Compound & System & Theory & Remark & Result \\
\hline
Sr$_4$Ti$_3$O$_{10}$:La,Na (RP structure, 1 La_Sr and 1 Na_Sr per 2 f.u.) & lowest-energy ordering found, stress-free, space group P1, RP reference cell with a ≤ b & LDA & the same calculation in r2SCAN+rVV10 missed its lab check; the Ruddlesden-Popper cell can't hold tilts that may lower it; the cell is polar, so this may be a frozen ferroelectric's response & soft phonon frequency for polarization along a 111 cm^-1; soft phonon frequency for polarization along b 108 cm^-1; soft TO mode frequency for E ∥ c 351 cm^-1; ratio of the soft-mode dielectric strength to the ionic permittivity along a 0.15; relative weight of the soft mode in the phonon part of the permittivity (E ∥ b) 0.16; relative weight of the soft mode in the phonon part of the permittivity (E ∥ c) 0.38 \\
Al-doped BaZrO$_3$ perovskite with 1 Al on Zr sites and 1 interstitial hydrogen per 8 f.u. & lowest-energy config. found, stress = 0, SG P1, pseudocubic a ≤ b ≤ c & PBEsol & the same calculation in r2SCAN+rVV10 missed its lab check; functionals disagree on whether it's polar; the cell is polar, so this may be a frozen ferroelectric's response & soft phonon frequency for polarization along a 111 cm^-1; soft phonon frequency for polarization along b 119 cm^-1; soft TO mode frequency for E ∥ c 108 cm^-1; ratio of the soft-mode dielectric strength to the ionic permittivity along a 0.11; relative weight of the soft mode in the phonon part of the permittivity (E ∥ b) 0.18; relative weight of the soft mode in the phonon part of the permittivity (E ∥ c) 0.33 \\
(P, Li) co-doped rutile TiO$_2$ with 3 P and 1 Li on Ti sites in 16 formula units & energetically most favorable arrangement found, stress-free (P1), referred to the ideal rutile cell with a ≤ b & LDA & the same calculation in r2SCAN+rVV10 missed its lab check; the rutile cell can't hold a distortion that may lower it; the cell is polar, so this may be a frozen ferroelectric's response; undoped rutile TiO2 comes out much too soft & soft phonon frequency for polarization along a 85 cm^-1; soft phonon frequency for polarization along b 85 cm^-1; soft TO mode frequency for E ∥ c 241 cm^-1; ratio of the soft-mode dielectric strength to the ionic permittivity along a 0.19; relative weight of the soft mode in the phonon part of the permittivity (E ∥ b) 0.24; relative weight of the soft mode in the phonon part of the permittivity (E ∥ c) 0.09 \\
perovskite SrHfO$_3$ with 1 In and 1 Ta both substituting for Hf per 8 formula units & lowest-energy configuration found, zero stress, space group P-1, pseudocubic axes with a ≤ b ≤ c & PBEsol & the same calculation in r2SCAN+rVV10 missed its lab check & soft phonon frequency for polarization along a 126 cm^-1; soft phonon frequency for polarization along b 134 cm^-1; soft TO mode frequency for E ∥ c 134 cm^-1; ratio of the soft-mode dielectric strength to the ionic permittivity along a 0.20; relative weight of the soft mode in the phonon part of the permittivity (E ∥ b) 0.08; relative weight of the soft mode in the phonon part of the permittivity (E ∥ c) 0.11 \\
rutile TiO$_2$ with 4 Sb_Ti + 1 V_Ti per 16 f.u. & most favorable arrangement found, cell and ions relaxed, space group C2/m, axes referred to ideal rutile, a ≤ b & PBEsol & the same calculation in r2SCAN+rVV10 missed its lab check; the rutile cell can't hold a distortion that may lower it; undoped rutile TiO2 comes out much too soft & soft phonon frequency for polarization along a 30 cm^-1; soft phonon frequency for polarization along b 30 cm^-1; soft TO mode frequency for E ∥ c 109 cm^-1; ratio of the soft-mode dielectric strength to the ionic permittivity along a 0.86; relative weight of the soft mode in the phonon part of the permittivity (E ∥ b) 0.86; relative weight of the soft mode in the phonon part of the permittivity (E ∥ c) 0.39 \\
periodic (111) heterostructure of alternating B1-phase MgO and CaO layers & layers 3 and 1 cation planes thick, unstressed R-3m cell, pseudo-cubic axes ordered a ≤ b ≤ c & r2SCAN+rVV10 & this method missed its lab check & soft phonon frequency for polarization along a 355 cm^-1; soft phonon frequency for polarization along b 355 cm^-1; soft TO mode frequency for E ∥ c 355 cm^-1; ratio of the soft-mode dielectric strength to the ionic permittivity along a 0.23; relative weight of the soft mode in the phonon part of the permittivity (E ∥ b) 0.23; relative weight of the soft mode in the phonon part of the permittivity (E ∥ c) 0.23 \\
anatase TiO2 with 4 Ce for Ti in 8 formula units & one quasi-random cell, stress-free, space group P21, the ideal anatase cell's axes a ≤ b & LDA & the same calculation in r2SCAN+rVV10 missed its lab check; the anatase cell is probably only metastable; the anatase cell is partly reconstructed; functionals disagree on how polar it is; one mode may be slightly unstable & soft phonon frequency for polarization along a 228 cm^-1; soft phonon frequency for polarization along b 228 cm^-1; ratio of the soft-mode dielectric strength to the ionic permittivity along a 0.11; relative weight of the soft mode in the phonon part of the permittivity (E ∥ b) 0.11; relative weight of the soft mode in the phonon part of the permittivity (E ∥ c) 0.15 \\
periodic (110) heterostructure of alternating SrTiO$_3$ and SrZrO$_3$ perovskite layers & stress-free P21 phase, 3 cation planes alternating with 1, pseudocubic frame with a ≤ b & PBEsol & the same calculation in r2SCAN+rVV10 missed its lab check; the cell is polar, so this may be a frozen ferroelectric's response; omits the quantum motion that keeps real SrTiO3 non-polar & soft phonon frequency for polarization along a 45 cm^-1; soft phonon frequency for polarization along b 45 cm^-1; soft TO mode frequency for E ∥ c 132 cm^-1; ratio of the soft-mode dielectric strength to the ionic permittivity along a 0.10; relative weight of the soft mode in the phonon part of the permittivity (E ∥ b) 0.13; relative weight of the soft mode in the phonon part of the permittivity (E ∥ c) 0.19 \\
perovskite SrZrO$_3$ with 1 Al and 1 Ta both substituting for Zr per 8 formula units & lowest-energy configuration found, zero stress, space group P-1, pseudocubic axes with a ≤ b ≤ c & r2SCAN+rVV10 & this method missed its lab check & soft phonon frequency for polarization along a 66 cm^-1; soft phonon frequency for polarization along b 66 cm^-1; soft TO mode frequency for E ∥ c 66 cm^-1; ratio of the soft-mode dielectric strength to the ionic permittivity along a 0.15; relative weight of the soft mode in the phonon part of the permittivity (E ∥ b) 0.32; relative weight of the soft mode in the phonon part of the permittivity (E ∥ c) 0.24 \\
anatase cell of 24 TiO$_2$ units in which gallium replaces 2 of the titanium atoms and 1 oxygen atom is missing & most stable configuration found, cell and ions fully relaxed, P2/m symmetry, ideal anatase axes (a ≤ b) & PBEsol & the same calculation in r2SCAN+rVV10 missed its lab check; its symmetry isn't settled & soft phonon frequency for polarization along a 241 cm^-1; soft phonon frequency for polarization along b 221 cm^-1; soft TO mode frequency for E ∥ c 283 cm^-1; ratio of the soft-mode dielectric strength to the ionic permittivity along a 0.45; relative weight of the soft mode in the phonon part of the permittivity (E ∥ b) 0.43; relative weight of the soft mode in the phonon part of the permittivity (E ∥ c) 0.15 \\
perovskite SrHfO$_3$ supercell of 8 formula units with 2 Sr replaced by Bi and another 1 Sr removed & unstressed, most stable arrangement identified, Pm space group, pseudo-cubic notation with a ≤ b ≤ c & LDA & the same calculation in r2SCAN+rVV10 missed its lab check; the cell is polar, so this may be a frozen ferroelectric's response & soft phonon frequency for polarization along a 61 cm^-1; soft phonon frequency for polarization along b 197 cm^-1; soft TO mode frequency for E ∥ c 57 cm^-1; ratio of the soft-mode dielectric strength to the ionic permittivity along a 0.13; relative weight of the soft mode in the phonon part of the permittivity (E ∥ b) 0.14; relative weight of the soft mode in the phonon part of the permittivity (E ∥ c) 0.18 \\
perovskite KTaO3 with 1 Nb for Ta in 8 formula units & stress-free, space group Pm-3m, pseudocubic axes a ≤ b ≤ c & LDA & the same calculation in r2SCAN+rVV10 missed its lab check; functionals disagree on whether it's polar; the soft mode is very sensitive to the pseudopotentials & soft phonon frequency for polarization along a 41 cm^-1; soft phonon frequency for polarization along b 41 cm^-1; soft TO mode frequency for E ∥ c 41 cm^-1; ratio of the soft-mode dielectric strength to the ionic permittivity along a 0.59; relative weight of the soft mode in the phonon part of the permittivity (E ∥ b) 0.59; relative weight of the soft mode in the phonon part of the permittivity (E ∥ c) 0.59 \\
a (111) superlattice of rock-salt MgO and ZnO & 2 and 2 cation planes in turn, stress-free, space group R-3m, pseudocubic axes a ≤ b ≤ c & PBEsol & the same calculation in r2SCAN+rVV10 missed its lab check & soft phonon frequency for polarization along a 225 cm^-1; soft phonon frequency for polarization along b 225 cm^-1; soft TO mode frequency for E ∥ c 225 cm^-1; ratio of the soft-mode dielectric strength to the ionic permittivity along a 0.30; relative weight of the soft mode in the phonon part of the permittivity (E ∥ b) 0.30; relative weight of the soft mode in the phonon part of the permittivity (E ∥ c) 0.30 \\
C-substituted perovskite BaZrO$_3$ (1 C on Zr sites per 8 formula units) & sp. gr. R3m, zero applied stress, pseudo-cubic basis with c ≥ b ≥ a & r2SCAN+rVV10 & this method missed its lab check; the cell is polar, so this may be a frozen ferroelectric's response; its symmetry isn't settled & soft phonon frequency for polarization along a 19 cm^-1; soft phonon frequency for polarization along b 19 cm^-1; soft TO mode frequency for E ∥ c 19 cm^-1; ratio of the soft-mode dielectric strength to the ionic permittivity along a 0.41; relative weight of the soft mode in the phonon part of the permittivity (E ∥ b) 0.41; relative weight of the soft mode in the phonon part of the permittivity (E ∥ c) 0.41 \\
BaZrO$_3$ (perovskite, 8 f.u. cell, 1 Sc in place of Zr, 1 F in place of O) & unstressed, most stable arrangement identified, Pm space group, pseudo-cubic notation with a ≤ b ≤ c & LDA & the same calculation in r2SCAN+rVV10 missed its lab check; the cell is polar, so this may be a frozen ferroelectric's response & soft phonon frequency for polarization along a 113 cm^-1; soft phonon frequency for polarization along b 108 cm^-1; soft TO mode frequency for E ∥ c 124 cm^-1; ratio of the soft-mode dielectric strength to the ionic permittivity along a 0.33; relative weight of the soft mode in the phonon part of the permittivity (E ∥ b) 0.51; relative weight of the soft mode in the phonon part of the permittivity (E ∥ c) 0.19 \\
(Sc, V) co-doped rutile TiO$_2$ with 1 Sc and 1 V on Ti sites in 16 formula units & space group Cm, lowest-energy configuration sampled, fully relaxed at zero pressure, a ≤ b in the parent rutile frame & PBEsol & the same calculation in r2SCAN+rVV10 missed its lab check; the cell is polar, so this may be a frozen ferroelectric's response; undoped rutile TiO2 comes out much too soft & soft phonon frequency for polarization along a 53 cm^-1; soft phonon frequency for polarization along b 53 cm^-1; soft TO mode frequency for E ∥ c 53 cm^-1; ratio of the soft-mode dielectric strength to the ionic permittivity along a 0.28; relative weight of the soft mode in the phonon part of the permittivity (E ∥ b) 0.28; relative weight of the soft mode in the phonon part of the permittivity (E ∥ c) 0.25 \\
SrTiO$_3$ (perovskite, 8 f.u. cell, 3 Nd in place of Sr, 3 Al in place of Ti) & one SQS realization, zero-stress geometry, s.g. P1, a ≤ b ≤ c in pseudocubic notation & r2SCAN+rVV10 & this method missed its lab check; the cell is polar, so this may be a frozen ferroelectric's response; omits the quantum motion that keeps real SrTiO3 non-polar & soft phonon frequency for polarization along a 126 cm^-1; soft phonon frequency for polarization along b 109 cm^-1; soft TO mode frequency for E ∥ c 172 cm^-1; ratio of the soft-mode dielectric strength to the ionic permittivity along a 0.12; relative weight of the soft mode in the phonon part of the permittivity (E ∥ b) 0.33; relative weight of the soft mode in the phonon part of the permittivity (E ∥ c) 0.13 \\
perovskite-type SrZrO$_3$ with 2 Sc on the Zr sublattice and 1 vacancy on the O sublattice per 8 formula units & unstressed, most stable arrangement identified, Pm space group, pseudo-cubic notation with a ≤ b ≤ c & PBEsol & the same calculation in r2SCAN+rVV10 missed its lab check; the cell is polar, so this may be a frozen ferroelectric's response & soft phonon frequency for polarization along a 112 cm^-1; soft phonon frequency for polarization along b 203 cm^-1; soft TO mode frequency for E ∥ c 138 cm^-1; ratio of the soft-mode dielectric strength to the ionic permittivity along a 0.11; relative weight of the soft mode in the phonon part of the permittivity (E ∥ b) 0.14; relative weight of the soft mode in the phonon part of the permittivity (E ∥ c) 0.10 \\
rock-salt MgO with 2 Al for Mg and 2 Li for Mg in 16 formula units & lowest arrangement found, stress-free, space group P4/mmm, pseudocubic axes a ≤ b ≤ c & r2SCAN+rVV10 & this method missed its lab check & soft phonon frequency for polarization along a 192 cm^-1; soft phonon frequency for polarization along b 224 cm^-1; soft TO mode frequency for E ∥ c 224 cm^-1; ratio of the soft-mode dielectric strength to the ionic permittivity along a 0.61; relative weight of the soft mode in the phonon part of the permittivity (E ∥ b) 0.29; relative weight of the soft mode in the phonon part of the permittivity (E ∥ c) 0.29 \\
periodic (110) heterostructure of alternating SrTiO$_3$ and SrHfO$_3$ perovskite layers & stress-free P21 phase, 3 cation planes alternating with 1, pseudocubic frame with a ≤ b & LDA & the same calculation in r2SCAN+rVV10 missed its lab check; the cell is polar, so this may be a frozen ferroelectric's response; omits the quantum motion that keeps real SrTiO3 non-polar & soft phonon frequency for polarization along a 133 cm^-1; soft phonon frequency for polarization along b 133 cm^-1; soft TO mode frequency for E ∥ c 129 cm^-1; ratio of the soft-mode dielectric strength to the ionic permittivity along a 0.48; relative weight of the soft mode in the phonon part of the permittivity (E ∥ b) 0.14; relative weight of the soft mode in the phonon part of the permittivity (E ∥ c) 0.13 \\
(100) TiO$_2$/HfO$_2$ SL (anatase) & 3+1 cation planes per period, unconstrained cell, P21/m, ideal anatase parent axes & PBEsol & the same calculation in r2SCAN+rVV10 missed its lab check & soft phonon frequency for polarization along a 99 cm^-1; soft phonon frequency for polarization along b 40 cm^-1; soft TO mode frequency for E ∥ c 285 cm^-1; ratio of the soft-mode dielectric strength to the ionic permittivity along a 0.63; relative weight of the soft mode in the phonon part of the permittivity (E ∥ b) 0.18; relative weight of the soft mode in the phonon part of the permittivity (E ∥ c) 0.50 \\
periodic (110) heterostructure of alternating BaTiO$_3$ and BaZrO$_3$ perovskite layers & 3 and 1 cation planes in turn, stress-free, space group Pmm2, pseudocubic axes a ≤ b & PBEsol & the same calculation in r2SCAN+rVV10 missed its lab check; the cell is polar, so this may be a frozen ferroelectric's response & soft phonon frequency for polarization along a 81 cm^-1; soft phonon frequency for polarization along b 81 cm^-1; soft TO mode frequency for E ∥ c 142 cm^-1; ratio of the soft-mode dielectric strength to the ionic permittivity along a 0.11; relative weight of the soft mode in the phonon part of the permittivity (E ∥ b) 0.11; relative weight of the soft mode in the phonon part of the permittivity (E ∥ c) 0.38 \\
perovskite BaZrO3 with 1 In for Zr and 1 F for O in 8 formula units & lowest arrangement found, stress-free, space group Pm, pseudocubic axes a ≤ b ≤ c & LDA & the same calculation in r2SCAN+rVV10 missed its lab check; the cell is polar, so this may be a frozen ferroelectric's response & soft phonon frequency for polarization along a 115 cm^-1; soft phonon frequency for polarization along b 103 cm^-1; soft TO mode frequency for E ∥ c 129 cm^-1; ratio of the soft-mode dielectric strength to the ionic permittivity along a 0.39; relative weight of the soft mode in the phonon part of the permittivity (E ∥ b) 0.39; relative weight of the soft mode in the phonon part of the permittivity (E ∥ c) 0.30 \\
perovskite SrZrO3 with 2 La for Sr and 1 Sr vacancy in 8 formula units & lowest arrangement found, stress-free, space group Pm, pseudocubic axes a ≤ b ≤ c & PBEsol & the same calculation in r2SCAN+rVV10 missed its lab check; the cell is polar, so this may be a frozen ferroelectric's response & soft phonon frequency for polarization along a 218 cm^-1; soft phonon frequency for polarization along b 225 cm^-1; soft TO mode frequency for E ∥ c 216 cm^-1; ratio of the soft-mode dielectric strength to the ionic permittivity along a 0.14; relative weight of the soft mode in the phonon part of the permittivity (E ∥ b) 0.13; relative weight of the soft mode in the phonon part of the permittivity (E ∥ c) 0.11 \\